Calculated properties

Q: What does r²SCAN give for the (10-10) surface of Ni2Al3 (space group P-3m1) (D513 structure, 17.3 Å slab, cut between atomic planes 1.16 Å apart, with Al outermost on one side and Ni and Al on the other, reconstructed in a cell of 6.30 × 6.30 Å at 101°, on the side cut with Al outermost, for the Al atom 1.10 Å below the outermost atom)?
A: The QTAIM atomic charge is 1.48 e and the minimum Al-Ni distance is 2.431 Å.

Q: What does r²SCAN give for the (01-12) surface of WC (space group P-6m2) (WC-type structure, 16.1 Å slab, with a stepped cut in a cell of 5.79 × 5.82 Å, on one of the slab's two faces, for the W atom 0.74 Å below the outermost atom) (remark: r2SCAN probably overstates the clean faces' magnetism)?
A: The QTAIM atomic charge is 1.25 e and the minimum W-C distance is 1.979 Å.

Q: What does r²SCAN give for the (10-10) surface of Cd (space group P63/mmc) (15.4 Å slab model, cleavage plane between atomic layers spaced 1.71 Å apart, reconstructed with lateral cell dimensions 2.96 Å × 11.61 Å, for the Cd atom nearest the vacuum) (remark: may depend on the slab's thickness)?
A: The QTAIM atomic charge is 0.02 e and the nearest-neighbour Cd-Cd distance is 2.959 Å.

Q: What does r²SCAN give for the (001) surface of Bi2O2Se (space group I4/mmm) (anti-ThCr2Si2-type structure, 18.4 Å slab, with a stepped cut in a cell of 3.89 × 7.79 Å, for the Bi atom 1.68 Å below the outermost atom) (remark: the clean faces are a reconstruction, which may need heat to form; may depend on the slab's thickness)?
A: The QTAIM atomic charge is 1.79 e and the minimum Bi-O distance is 2.204 Å.